tetragonal LaVO₄, (100) surface plane, 11.3-Å-thick slab
functional: DFT (r2SCAN)
remark: doubtful: it includes the strain energy of another functional's geometry
E_surf: 0.52 J/m^2

B1 InN, (001) surface plane, 13.9-Å-thick slab
functional: PET-OMat-S (machine-learned potential)
E_surf: 0.67 J/m^2

trigonal Cd1 Hg1 Se1 Te1 [P3m1, No. 156], (112̄0) surface plane, 6.6-Å-thick slab
functional: DFT (LDA)
E_surf: 0.28 J/m^2

hexagonal C2 Mo1 Ta1 [P6̄m2, No. 187], (112̄0) surface plane, 4.4-Å-thick slab
functional: PET-MAD-S 1.6 (machine-learned potential)
E_surf: 3.28 J/m^2